Calculated properties

According to PBE+D3(BJ), a 2D sheet of SnPtS4 (P2/m, #10) (2 ML) has a cleavage energy of 0.4 J m⁻².
According to LDA, bcc Cr(001) surface (8.5 Å slab) (remark: doubtful) has a DOS within ~0.2 eV of E_F of 1.332 states/eV per atom.
At the GGA-PBE level, TaVO5(100) surface (Pmn21, #31) (9.4 Å slab) shows an average nearest-neighbor distance of 1.763 Å, a separation of the film's two opposite outermost atomic planes of 8.414 Å and a minimum distance between any two atoms of 1.594 Å.
According to optB88-vdW, Co3Ni2Si10 (R-3m, #166) (remark: doubtful: it includes the strain energy of another functional's geometry) has an E_f of -0.3 eV per atom.